{"compound": "α-Al2O3", "space_group": "R-3c", "system": "N on O's site next to Y on Al's site, charge +1, C1 symmetry, atom: the defect's N, with 1 O, 3 Al and 1 Y as neighbours", "method": "r²SCAN", "largest eigenvalue of the on-site force-constant matrix (all other atoms held fixed) [eV/Å²]": 28.2, "intermediate principal value of the onsite force-constant tensor Φ_ii (all other atoms clamped) [eV/Å²]": 26.8, "on-site IFC (softest axis, other atoms fixed) [eV/Å²]": 21.3}
{"compound": "boron nitride", "space_group": "F-43m", "system": "S–Si defect pair (SN–SiB), charge 0, Cs symmetry, atom: the defect's Si, with 3 N, 1 B and 1 S as neighbours", "method": "r²SCAN", "remark": "may depend on the cell's size and k-points", "largest eigenvalue of the on-site force-constant matrix (all other atoms held fixed) [eV/Å²]": 50.6, "intermediate principal value of the onsite force-constant tensor Φ_ii (all other atoms clamped) [eV/Å²]": 39.9, "on-site IFC (softest axis, other atoms fixed) [eV/Å²]": 36.8}